## 1,3-dimethylimidazol-2-ylidene adsorbed on Co(0001), with a full layer of H in fcc hollows, associative (non-dissociative) adsorption at 1.19 nm⁻²
r2SCAN+rVV10 results
remark: at best metastable, as a reacted form is lower in r2SCAN+rVV10; a bond of the surface opens
net Bader charge on the adsorbate: 0.17 e
work function change on adsorption: -1.95 eV
magnitude of the adsorbate's Hirshfeld spin moment: 0.01 μB